First-principles data

Formula; Space group; System; Method; Remark; Result
orthorhombic SrZn2GeSi; Fmm2; -; PBEsol; -; average DOS within approximately ±0.4 eV of the Fermi level 0.222 states/eV per atom
trigonal SrSnV2O8 (strontium tin vanadium oxide); P-3m1; (11-20) plane strained biaxially by -1.5%; r²SCAN; -; "E_strained − E_unstrained 2.690 meV/atom; average in-plane stress (σ_xx + σ_yy)/2 (tensile > 0) -1.881 GPa"
orthorhombic intermetallic Hf2Sn; Cmmm; -; r2SCAN+rVV10; -; average DOS within approximately ±0.2 eV of the Fermi level 0.598 states/eV per atom
orthorhombic Ga3AlAs2Sb2; Pmm2; (100) plane strained biaxially by +0.8%; HSE06; -; "lattice parameter a 4.169 Å; b-axis lattice constant 4.220 Å; length of lattice vector c 11.92 Å; D_calc 4.985 g/cm^3; mean nearest-neighbor separation 2.541 Å; distance from aluminum to the closest atom in its first coordination shell 2.503 Å"
trigonal Sn4SSe7; P3m1; -; rVV10; -; "lattice parameter a 3.910 Å; length of lattice vector c 24.09 Å; D_calc 5.517 g/cm^3; mean nearest-neighbor separation 2.761 Å"
Li4Pd4Ge; I4/mmm; -; r2SCAN+rVV10; -; cell volume per atom 13.5 Å3/atom
Y2VBiO8; I-4m2; -; LDA; doubtful: it includes the strain energy of another functional's geometry; formation energy -2.64 eV atom⁻¹
tetragonal intermetallic Pt2NiGa; P4/mmm; sheared by +6.75% between the [001] and [100] axes; HSE06; doubtful: the cells may be in different spin or electronic states, so their differences needn't come from the stated change; "average DOS within approximately ±0.2 eV of the Fermi level 0.249 states/eV per atom; spin polarisation near the Fermi level -28.38 %; largest local magnetic moment (spin contribution) 0.973 μB; E_strained − E_unstrained -7.018 meV/atom"